Computed values

crystal  space group  method  magnetic anisotropy energy (MAE) [meV per magnetic atom]
RuTi3Te6  R-3  r2SCAN with spin–orbit coupling  -0.24
V2Hf3Ge3  P6_3/mcm  r2SCAN with spin–orbit coupling  -1.8
Al4NiCo3  P4/mmm  r2SCAN with spin–orbit coupling  0.0080
FeLa3SrLiO8  Amm2  r2SCAN with spin–orbit coupling  0.97
AlIrFeNb  F-43m  r2SCAN with spin–orbit coupling  -1.0
InRuCo2N  P4/mmm  r2SCAN with spin–orbit coupling  -0.49